Computed values

| compound | space group | case | method | remark | result |
|---|---|---|---|---|---|
| CdCu2S2Se2Si | C2 | Ga_Cd, site fraction 1/4 | HSE06 | doubtful | net magnetic moment of the simulation cell (spin only) 0.500 μ_B; maximum local spin moment 0.144 μ_B |
| As2MgScZn | P3m1 | - | HISS | doubtful: it includes the strain energy of another functional's geometry | mixing energy relative to Mg2ScAs2 and Zn2ScAs2 in the P-3m1 structure -3.898 meV per atom |
| BiS2Sb3Se2Te2 | Pm | - | PBEsol+D3 | - | computed Eg 0.18 eV |
| Ba3Ge4 (100) surface | Immm | 10.6 Å thick | r²SCAN | - | average nearest-neighbour interatomic distance 2.905 angstrom; film thickness measured between the outermost atomic centers 9.135 angstrom; smallest interatomic separation 2.441 angstrom |
| strontium orthostannate | Cmce | Na_Sr, site fraction 1/8 | PBEsol | - | substitution energy E_sub 4.63 eV |
| SrNi2Ge | R-3m | - | HSE06 | doubtful: it includes the strain energy of another functional's geometry | enthalpy of formation -0.43 eV per atom |
| FeLa2LiO6 | R-3 | - | PBEsol+U | not the ground state | maximum local spin moment 2.739 μ_B |
| AlGa3Mg2O8 | C2/m | neutral V_O (next to 1 Al, 2 Ga and 1 Mg), simulation box of 28 atoms | r²SCAN | - | average outward displacement of the defect's nearest neighbors -0.015 angstrom; displacement d_max of the most displaced host atom 0.244 angstrom |
| Nb4CoAs | P4/mcc | neutral Co vacancy, 24-atom cell | PBEsol | - | density of states N(E) averaged over approximately EF ± 0.4 eV 0.886 states/eV per atom |
| Br4Pb6SeTe3 | P1 | - | HSE06 | - | computed Eg 1.64 eV |
| La10Ag8ZnCu | I4/mmm | - | HSE06 | doubtful: it includes the strain energy of another functional's geometry | enthalpy of formation -0.27 eV per atom |
| Al3Sc2Zn | P6_3/mmc | - | PBEsol | - | density of states N(E) averaged over approximately EF ± 0.4 eV 0.697 states/eV per atom; arithmetic mean of the Voigt and Reuss shear moduli 66.50 GPa; isotropic Young's modulus in the Voigt–Reuss–Hill (VRH) scheme 160.6 GPa; elastic tensor component C11 188.0 GPa; elastic tensor component C12 46.72 GPa; elastic tensor component C13 46.16 GPa |
| AlCuRhTi | F-43m | neutral V_Ti, simulation box of 32 atoms | r²SCAN | - | average outward displacement of the defect's nearest neighbors -0.420 angstrom; displacement d_max of the most displaced host atom 0.960 angstrom |
| BiGaZn (110) surface | F-43m | 9.3 Å thick | rev-vdW-DF2 | - | ionization potential (IP) 4.13 eV |
| As3GaIn2 (110) surface | C222_1 | 17.0 Å thick | HSEsol | - | ionization potential (IP) 5.05 eV |
| TiNb2Ni3Cu3Al3 | Imm2 | - | r²SCAN | - | isotropic aggregate VS 2.990 km/s; elastic Debye temperature θD 421.8 K |